Computed values

Compound & Symmetry & Functional & Reflectance at 450 nm [%] & Reflectance at 550 nm [%] & Reflectance at 633 nm [%] & Reflectance at 650 nm [%] \\
\hline
cubic TaMn & #221 & DFT-r2SCAN & 60 & 59 & 58 & 58 \\
tetragonal HfNiRh$_2$ & #123 & DFT-r2SCAN & 59 & 51 & 45 & 44 \\
rhombohedral ScInO & #166 & DFT-r2SCAN & 62 & 55 & 56 & 58 \\
trigonal La$_2$Pd$_4$AlSn & #164 & DFT-r2SCAN & 37 & 34 & 45 & 49 \\
tetragonal La$_4$ScZn & #123 & DFT-r2SCAN & 64 & 66 & 66 & 66 \\
cubic Ti$_7$GaN$_2$ & #225 & DFT-r2SCAN & 51 & 52 & 50 & 52 \\
CaRhPdSn2 & P4/nmm & DFT-r2SCAN & 48 & 64 & 63 & 63 \\
tetragonal PbHgO & #129 & r2SCAN+rVV10 & 47 & 37 & 35 & 35 \\
orthorhombic Sr$_7$Bi$_3$N$_2$ & #65 & r2SCAN+rVV10 & 34 & 30 & 26 & 25 \\
cubic LaYInAl & #216 & DFT-r2SCAN & 64 & 61 & 61 & 61 \\
orthorhombic Mg$_2$Cu & #70 & DFT-r2SCAN & 82 & 87 & 87 & 87 \\
tetragonal Sc$_4$MgCu & #123 & DFT-r2SCAN & 49 & 54 & 52 & 51 \\
monoclinic Ba$_5$Au$_2$N$_2$ & #12 & r2SCAN+rVV10 & 28 & 30 & 35 & 35 \\
tetragonal SrRuSn$_4$ & #140 & DFT-r2SCAN & 43 & 36 & 39 & 40 \\
Sr2MgPt4Ge3 & P-4m2 & DFT-r2SCAN & 47 & 51 & 57 & 58 \\
orthorhombic TbRhGe$_2$ & #71 & DFT-r2SCAN & 46 & 45 & 47 & 47 \\
IrPtZn4Ge2 & P-6m2 & DFT-r2SCAN & 51 & 50 & 51 & 50 \\
monoclinic Sr$_2$PtGa$_2$ & #12 & DFT-r2SCAN & 45 & 63 & 63 & 62 \\
orthorhombic Ba$_2$GaSi & #38 & DFT-r2SCAN & 44 & 41 & 39 & 40 \\
orthorhombic NiPdTe & #62 & DFT-r2SCAN & 44 & 52 & 56 & 56 \\
orthorhombic NiAuSn$_2$ & #59 & DFT-r2SCAN & 61 & 64 & 66 & 67 \\
NiRuSn4 & I4/mcm & DFT-r2SCAN & 49 & 49 & 47 & 47 \\
CeAu2Cd & Fm-3m & DFT-r2SCAN & 41 & 53 & 56 & 58 \\
Ti2Co2Ga & Immm & DFT-r2SCAN & 57 & 58 & 57 & 57 \\
TmH3 & P-3c1 & DFT-r2SCAN & 28 & 26 & 24 & 24 \\
Cs2Lu2Sb2S & I4/mmm & r2SCAN+rVV10 & 33 & 29 & 30 & 31 \\
Y3Ru2Ge4 & C2/m & DFT-r2SCAN & 45 & 46 & 46 & 46 \\
monoclinic CuZn$_5$ & #8 & DFT-r2SCAN & 75 & 69 & 66 & 65 \\
tetragonal MnPt$_5$As & #123 & DFT-r2SCAN & 60 & 62 & 63 & 63 \\
tetragonal La$_2$Ni$_4$AuSi$_3$ & #115 & DFT-r2SCAN & 44 & 54 & 56 & 55 \\
tetragonal Mn$_2$N & #136 & DFT-r2SCAN & 42 & 46 & 47 & 48 \\
hexagonal RhIrZn$_4$Ge$_2$ & #187 & DFT-r2SCAN & 53 & 47 & 45 & 45 \\